Calculated properties

GaMe3 adsorbed on graphite(0001), molecular adsorption, coverage 0.77 nm⁻²
functional: RPBE-D3//r2SCAN+rVV10
remark: not checked against measurements
binding energy to the surface (negative if bound): -0.52 eV

α-quartz SiO2(0001) with a geminal silanol surface concentration of 9.7 × 10¹⁴ cm⁻², In atom (in C2H6In; bonded to 2 C, and to 2 O of the surface) of the adsorbed product of the step O-H* + InMe3 → O-InMe2* + CH4, adsorbate coverage of 0.70 per nm²
functional: r2SCAN ΔSCF on r2SCAN+rVV10 geometries
remark: its lab check passed, but had no case like this; its calibration, in a metal, may not carry over; the product may have lower forms
In 3d5/2 binding energy (referenced to the vacuum level of the adsorbate-free surface, calibrated to one measured line): 450.52 eV

amorphous Ga-Zn oxide (Ga:Zn = 1:5), Zn atom (neighbours O at 1.98, 2.05 and 2.16 Å; H at 1.67 Å; nearest metal Zn at 2.85 Å; 1.67 Å from the defect) at interstitial H (charge -1; as H on metal; nearest metals Zn at 1.7 Å, Zn at 1.7 Å, Zn at 2.2 Å, Zn at 2.8 Å and Zn at 3.4 Å)
functional: LAK ΔSCF on r2SCAN geometries
remark: not checked against measurements; a learned potential made the glass; usually not the lowest form at this charge; without the cell's charged background, about 0.2 eV higher per unit of positive charge
ΔBE(Zn 2p) relative to the Zn mean in the defect-free film: 0.19 eV

HfO4Zr [Pc, No. 7], Ga(Hf)–W(Hf) pair, polar orthorhombic phase, Hf and Zr in alternate (001) planes, charge -1, spin 1, about C1 symmetry, nucleus: Zr with 7 O at 2.08 to 2.29 Å, 3.38 Å from the atom with the most spin
functional: DFT-HSE06
remark: hardly checked against measurements for such a metal; the isotropic part is numerically unsure by about 3 MHz; the isotropic part lacks core polarization
⁹¹Zr principal hyperfine coupling constant of smallest magnitude: -5.61 MHz
A(⁹¹Zr) principal value (middle in magnitude): -6.22 MHz
largest-magnitude principal value of the ⁹¹Zr hyperfine tensor: -7.49 MHz

HF2⁻-mediated Al–O bond scission in the Al2O3 model cluster AlF2(H2O)-OAl(OH)2(H2O) in water, 1 M etchant, 3 more waters treated explicitly, bond from the metal to the incoming group forms first
functional: PBE0-D3(BJ)/SMD//B3LYP-D4
remark: this method missed its lab check; includes the metal's uptake of water; the metal may hold too few waters; forms with a further bridge, which can be much lower, were left out
G(product complex) − G(separated reactants) at 25 °C: -43.5 kJ/mol

the reaction HCOOH* → COOH* + H* on Mo(110) precovered with 2.9 (CH3)3CN per nm², 1.75 nm² cell
functional: optB88-vdW//rev-vdW-DF2
remark: the same calculation in rev-vdW-DF2 missed its lab check on clean surfaces' barriers; any barrier to entering the layer is left out
ETS − E(gas-phase reactant): -1.10 eV

SrZrO3 (perovskite, 8 f.u.) with 1 Bi-for-Sr and 1 Li-for-Sr substitutions, unstressed, most stable arrangement identified, Pm space group
functional: DD-PBE0 on r2SCAN+rVV10 geometries
remark: not checked against measurements
theoretical band gap: 5.5 eV

m-ZrO2(-111) surface without adsorbates, band of the Mo-Cl stretch of Cl bonded to Mo (one mode per cell) at the reacting site after the step MoO2Cl2 → MoO2Cl* + Cl*, lateral cell size 1.3 nm²
functional: rev-vdW-DF2
remark: not checked against measurements; the product may have lower forms
IR intensity per cell with the field normal to the surface: 23 km/mol

a shorted capacitor of tetragonal (P4mm) BaTiO3 (001) between VN(001) electrodes, 16 cation planes thick, ending in TiO2 below and BaO above, rock-salt VN strained to fit the film, abrupt single-domain model, at the top electrode
functional: PBEsol with a finer k-mesh on r2SCAN+rVV10 geometries
remark: the same calculation in r2SCAN+rVV10 missed its lab check; carriers spilled into the film in r2SCAN+rVV10, so barriers and fields reflect a pinned band edge, not the interface; includes any change in the interface's bonding
change in the interfacial barrier EC − EF on ferroelectric switching (P away from minus toward the electrode): -0.41 eV

amorphous In-Ga-Zn oxide (In:Ga:Zn = 1:1:4), In atom (with a share of the trapped electrons; neighbours O at 2.08, 2.09 and 2.12 Å; nearest metal In at 2.77 Å; 3.54 Å from the defect) at interstitial H (charge -1; as a hydroxyl; nearest metals Zn at 2.5 Å, Zn at 2.5 Å, In at 2.7 Å, Zn at 2.7 Å and Zn at 2.8 Å)
functional: LAK ΔSCF on r2SCAN geometries
remark: not checked against measurements; a learned potential made the glass; metals trap two of the electrons, and in HSE06 such forms are almost never as stable as charge +1; includes a lasting rearrangement of the glass; without the cell's charged background, about 0.2 eV higher per unit of positive charge
ΔBE(In 3d) relative to the In mean in the defect-free film: -0.27 eV

O vacancy in the near-interface region of amorphous Al2O3 on (001)-oriented bixbyite In2O3, 4.1 Å into the amorphous Al2O3 from interface 2, at a site bonded to 3 Al, Fermi level at the VBM of bixbyite In2O3, against O2 molecules
functional: DFT-HSE06
remark: one site in one model; a nearby site is lower; a lower state of another sort isn't counted; not converged with the cell's size; a lower structure may be missing; not checked against measurements
formation energy for a defect charge of +2: -2.15 eV

initially bare TiN(100), with N replaced by O at 1.4 per nm², recoil ejection of O from the surface, O sitting 0.14 Å below the top atom, 5-fold coordinated to substrate Ti, kicked straight out along the normal, lateral cell area 0.71 nm², 0 K
functional: DFT-r2SCAN
remark: not checked against measurements
energy to remove a neutral O atom to infinity without relaxation: 7.98 eV